Computed values

Task: estimate the hybrid DFT (HSE06) result for a neutral C vacancy (next to 3 Mo and 3 Ta) in Ta2WMoC4 in P3m1 (32-atom cell, from the pure elements) (remark: doubtful: it includes the strain energy of another functional's geometry).
Answer: energy of formation 1.29 eV